Simulation summary

α-cristobalite SiO2(101) with a single-silanol density of 4.9 nm⁻², gain peak (mostly the umbrella of CH3 bonded to Si) in the infrared difference spectrum (after less before, reacting groups only, field normal to the surface, 20 cm-1 line width) of the step O-H* + SiMe3(NC4H8) → O-SiMe2(NC4H8)* + CH4, 1.6 nm² supercell
functional: r2SCAN+rVV10
remark: not checked against measurements; the product may have lower forms
infrared intensity gained (per cell, as that of one line of the same height): 22 km/mol

otherwise H-covered Si(111), gain peak (mostly the scissor of BH2 bonded to Si) in the infrared difference spectrum (after less before, reacting groups only, field normal to the surface, 20 cm-1 line width) of the step BH3(g) → BH2* + H* (at two neighbouring top atoms (bare Si and bare Si)), 1.2 nm² cell
functional: r2SCAN+rVV10
remark: not checked against measurements; the product may have lower forms
infrared intensity gained (per cell, as that of one line of the same height): 9.6 km/mol